compound  symmetry  case  method  valence band maximum below the vacuum level [eV]  lab value
(112̄0) In₂PSb surface  No. 156  t_film = 8.7 Å  GGA-PBEsol  4.97  -
HfTiO4  Pmn21  (100) surface, 7.8 Å film  GGA-PBE  7.38  -
tetragonal BiOI  P4/nmm  sheet, 3 layers  PBE+D3(BJ)  6.28  -
(100) SnGeO₄ surface  No. 65  t_film = 12.9 Å  WC  7.89  -
(010) Ga₃P₂As surface  No. 44  t_film = 5.9 Å  GGA-PBE  5.13  -
(112̄0) wurtzite HgSe surface  No. 186  t_film = 8.7 Å  LDA  5.52  HgSe (F-43m): ionisation energy 5.8 eV (photoelectric threshold)
(110) β-SiC surface  -  H-capped slab of thickness 12.3 Å  GGA-PBEsol  5.06  -
(100) GeSc₂Te₄ surface  No. 119  t_film = 8.7 Å  GGA-PBEsol  4.71  -